{"formula": "amorphous InGaZnO4 of low density (5.24 g/cm³)", "case": "Ga atom (neighbours O at 1.82, 1.84, 1.87 and 1.88 Å; nearest metal Ga at 3.08 Å; 4.75 Å from the defect) at an O vacancy (charge +1; the missing O was bonded to 1 Ga and 2 Zn; nearest metals Ga at 1.9 Å, Zn at 2.3 Å, Zn at 2.3 Å, Zn at 3.1 Å and In at 3.7 Å)", "xc": "LAK on r2SCAN geometries", "remark": "not checked against measurements; a learned potential made the glass; the isotropic part lacks core polarization; this form is never the stable one in HSE06", "Fermi contact term of the ⁶⁹Ga nucleus [MHz]": 107, "smallest-magnitude ⁶⁹Ga A-tensor principal value [MHz]": 102, "principal value of A(⁶⁹Ga) with the second-largest magnitude [MHz]": 102, "gallium-69 principal hyperfine parameter A of largest magnitude [MHz]": 116}
{"formula": "bare Rh(111) surface", "case": "surface Rh atom (bonded to 9 Rh, and to S of the adsorbate; 0.1 Å above the adsorbate-free surface's top heavy atom; one of 2 alike) beside reacted BuSH (split into C4H9S (on Rh) and H (on Rh)), 1.01 nm⁻² coverage", "xc": "r2SCAN on r2SCAN+rVV10 geometries", "remark": "other products may be lower", "ground-state Bader charge of Rh [e]": 0.01, "q_Bader(Rh) with the core hole (hole charge included) [e]": -0.10}